DFT-PBE gives SnHg₂BaSe₄ [I222, No. 23] (remark: doubtful: the gap is so narrow that the bands may be crossed or inverted) a computed band gap of 0.08 eV.

HSE06@PBE gives BiSbSe3 [Pnma] a computed smallest direct gap of 1.250 eV.